gaseous RuFCl2, name: dichlorofluororuthenium by B2GP-PLYP-D3(BJ)//ωB97X-D3(BJ) (remark: an electronic state is unsure) -> change in electronic energy from quartet to doublet 0.42 eV
H-H bond scission in adsorbed H₂ to give 2 H* on Rh(111) precovered by 4.0 Cl nm⁻², 1.01 nm² cell by r2SCAN+rVV10//rev-vdW-DF2 (remark: not checked against measurements; the slab's lower magnetic state isn't used) -> surface reaction energy ΔE, each adsorbate in its own cell -0.36 eV
a-InGaZnO₄, O atom (neighbours Zn at 1.93 Å (which has 4 O), Zn at 1.93 Å (4 O), Ga at 1.97 Å (5 O), In at 2.34 Å (6 O); 2.74 Å from the defect) at interstitial H (charge 0; as H on metal; nearest metals Zn at 1.8 Å, Zn at 2.3 Å, In at 3.2 Å, Ga at 3.2 Å and In at 3.3 Å) by r2SCAN (remark: a learned potential made the glass; the structure isn't a minimum in HSE06; this form is never the stable one in HSE06) -> s-channel spin population in the atom's projector augmented-wave sphere 0.002 electrons, p-electron spin moment of the atom within its PAW sphere 0.043 electrons
nickel monosilicide in Pnma, vacancy-mediated migration of Al, on Si's site, paired with a vacancy of Si, axes b < a < c by RPBE on r2SCAN geometries (remark: the same calculation in r2SCAN missed its lab check; an upper bound) -> Q at fixed vacancy concentration 1.39 eV
B-tantalum(V) oxide, As_Ta by HSE06 (remark: the carriers may be the host's own; a charge may not be stable) -> highest stable charge state 2 e
monolayer ZrS2 on a polar monolayer of α-In2Se3-type Ga2Se3, 1×1 on 1×1 cells, the polar layer strained to fit, as the polar layer's dipole switches from away from ZrS2 to toward it by rev-vdW-DF2 (remark: not checked against measurements; rough, as the gap is nearly or fully closed) -> ΔE/A -1.06 meV Å⁻², ΔVBO (ZrS₂ VBM − polar-layer VBM) -0.411 eV, shift in CB offset, ZrS₂ edge minus polar-layer edge -0.406 eV, shift in mean atomic-site electrostatic potential of ZrS₂ with respect to that of the polar layer 0.438 V
gas-phase reaction Mo((CH3)3CN)2(N(CH3)2)2 → Mo((CH3)3CN)(N(CH3)2)2 + (CH3)3CN by rev-vdW-DF2//PBE0-D3(BJ) (remark: not checked against measurements; a ground state's spin is unsure; a species has a lower, rearranged form) -> enthalpy change for the reaction at 298 K 497.0 kJ/mol
Hf(NEt2)4 adsorbed on Mo(110), with half a layer of O in threefold hollows (2×1), coverage 0.55 per nm², reacted: split into HfC12H30N3 (on O) and C4H10N (on Mo), 1 Hf-N bond opened by r2SCAN+rVV10 (remark: not checked against measurements; other products may be lower) -> E_ads for reactive adsorption from the gas phase (negative if exothermic) -2.35 eV
freestanding (110)-oriented rutile GeO₂ (P42/mnm) film 6 cation layers thick, bare by r2SCAN+rVV10 (remark: not checked against measurements) -> surface stress σ_s parallel to the 2.88 Å side of the cell (+ tensile, − compressive) 4.53 N/m, transverse surface stress (90° to the 2.88 Å cell axis, tensile > 0) -1.56 N/m, shear surface stress along the 2.88 Å cell edge (absolute value) 0.00 N/m
single Ti impurity on a subsurface Co site 1.9 Å deep in ferromagnetic Co(0001) by RPBE on rescaled rev-vdW-DF2 geometries (remark: the same calculation in rev-vdW-DF2 missed its lab check on pure metals) -> incorporation energy of Ti in place of Co with respect to crystalline Ti and ferromagnetic crystalline Co -0.57 eV, E_seg (vs. equivalent site 4.0 Å deep, negative when this site is preferred) -0.06 eV
OH-covered monoclinic HfO₂(1̄11) (2.3 terminal OH nm⁻², 2.3 bridging OH nm⁻²), band of the bend of OH bonded to two Hf (the 2nd highest in wavenumber of 5 such; one mode per cell) at the reacting site after the step O-H* + HfCl4 → O-HfCl3* + HCl, 1.3 nm² cell by PBEsol (remark: not checked against measurements; the product may have lower forms; rough, from few k-points) -> in-plane IR intensity per cell (x + y) 130 km/mol
ZrO₂, tetragonal, S.G. P42/nmc, cation sites 3.12% Y and 3.12% Ta, stress-free, one quasi-random Zr30YTaO64 cell by r2SCAN (remark: the same calculation in r2SCAN+rVV10 missed its lab check; functionals disagree widely) -> direction-averaged clamped-strain static permittivity 94.0, smallest principal value of ε_r^S (static) 19.8, second-largest principal static permittivity at constant strain 82.1, maximum principal static dielectric constant, strain-clamped 180.2